DFT results

According to r²SCAN with HSE06's shift, As$_{40}$S$_{35}$Te$_{25}$ glass (remark: a learned potential made the glass; this method failed a lab check: Tauc gap, between like materials) has a calculated Tauc band gap of 1.138 eV.
According to r²SCAN with HSE06's shift, amorphous Si68Ge22Al10 oxide (remark: a learned potential made the glass) has a calculated Tauc band gap of 5.418 eV and an optical constant n at 633 nm of 1.528.
According to r²SCAN with HSE06's shift, Al$_{2}$O$_{3}$-P$_{2}$O$_{5}$-SiO$_{2}$ glass (30.5 mol% SiO$_{2}$ and 19.5 mol% P$_{2}$O$_{5}$, balance Al$_{2}$O$_{3}$) (remark: a learned potential made the glass) has a calculated Tauc band gap of 6.564 eV and an optical constant n at 633 nm of 1.563.
At the r²SCAN with HSE06's shift level, Si$_{0.77}$Al$_{0.14}$Mg$_{0.09}$O$_{1.84}$ glass (remark: a learned potential made the glass) shows a calculated Tauc band gap of 6.747 eV and an optical constant n at 633 nm of 1.498.
At the r²SCAN with HSE06's shift level, amorphous Si91Mg9 oxynitride with 60% N (remark: a learned potential made the glass) shows a calculated Tauc band gap of 4.960 eV and an optical constant n at 633 nm of 1.838.
At the r²SCAN with HSE06's shift level, Ge$_{34}$S$_{37}$Te$_{29}$ glass (remark: a learned potential made the glass; this method failed a lab check: Tauc gap, between like materials) shows a calculated Tauc band gap of 1.111 eV.
At the r²SCAN with HSE06's shift level, SiO$_{2}$-B$_{2}$O$_{3}$-GeO$_{2}$ glass (24.2 mol% B$_{2}$O$_{3}$ and 13.7 mol% GeO$_{2}$, balance SiO$_{2}$) (remark: a learned potential made the glass) shows a calculated Tauc band gap of 6.377 eV and an optical constant n at 633 nm of 1.503.
According to r²SCAN with HSE06's shift, Sb$_{57}$Te$_{43}$ glass (remark: a learned potential made the glass; this method failed a lab check: Tauc gap, between like materials) has a calculated Tauc band gap of 0.371 eV.
At the r²SCAN with HSE06's shift level, Hf$_{0.79}$Y$_{0.21}$O$_{1.895}$ glass (remark: a learned potential made the glass) shows a calculated Tauc band gap of 5.468 eV and an optical constant n at 633 nm of 2.068.
According to r²SCAN with HSE06's shift, As$_{47}$Se$_{22}$Te$_{31}$ glass (remark: a learned potential made the glass; this method failed a lab check: Tauc gap, between like materials) has a calculated Tauc band gap of 0.960 eV.
According to r²SCAN with HSE06's shift, amorphous Al25Pb16Si7Te52 oxide (remark: a learned potential made the glass) has a calculated Tauc band gap of 3.703 eV and an optical constant n at 633 nm of 2.023.
According to r²SCAN with HSE06's shift, SnO$_{2}$-ZnO-WO$_{3}$-SiO$_{2}$ glass (28 mol% ZnO, 17 mol% WO$_{3}$ and 9 mol% SiO$_{2}$, balance SnO$_{2}$) (remark: a learned potential made the glass) has a calculated Tauc band gap of 3.484 eV and an optical constant n at 633 nm of 1.969.
At the r²SCAN with HSE06's shift level, Ga$_{12}$Ge$_{24}$Te$_{64}$ glass (remark: a learned potential made the glass; this method failed a lab check: Tauc gap, between like materials) shows a calculated Tauc band gap of 0.605 eV.
According to r²SCAN with HSE06's shift, Al$_{2}$O$_{3}$-Na$_{2}$O glass (29 mol% Na$_{2}$O, balance Al$_{2}$O$_{3}$) (remark: a learned potential made the glass) has a calculated Tauc band gap of 5.061 eV and an optical constant n at 633 nm of 1.587.
At the r²SCAN with HSE06's shift level, amorphous Ta75Ba17Hf8 oxide (remark: a learned potential made the glass) shows a calculated Tauc band gap of 4.801 eV and an optical constant n at 633 nm of 2.050.
According to r²SCAN with HSE06's shift, amorphous Hf44Al30Ta26 oxide (remark: a learned potential made the glass) has a calculated Tauc band gap of 4.823 eV and an optical constant n at 633 nm of 2.013.